Compound, Space group, Case, Method, Remark, Bulk elastic modulus [GPa]
CrCoPd6, P4/mmm, -, DFT (PBEsol), not the ground state, 194
RuSn2, I4/mcm, -, r2SCAN meta-GGA, -, 133
SnGe2SiO8, Cmmm, -, DFT (PBEsol), -, 229
Ba2SiTeSe3, P21/m, -, SevenNet-l3i5+D3(BJ) (machine-learned potential), -, 29
V5MnFe4, P4/mmm, -, rVV10, -, 216
RbNaRhF6, P312, -, r2SCAN meta-GGA, -, 25
MgCoNi2B, P4/mmm, -, DFT-LDA, -, 190
Ag2Al5, C2/m, -, DFT (PBEsol), -, 95
ZnSnAs2, Ama2, -, PET-OMAD-S (machine-learned potential), -, 57
Sr4Bi2S, I4/mmm, -, MACE-MPA-0 (machine-learned potential), -, 26
GaBr2I, C2/m, on the lattice of ScBr2I, rev-vdW-DF2, -, 12
Sr2CdZnO2S2, P3m1, on the lattice of Ba2CdZnO2S2, rVV10, -, 36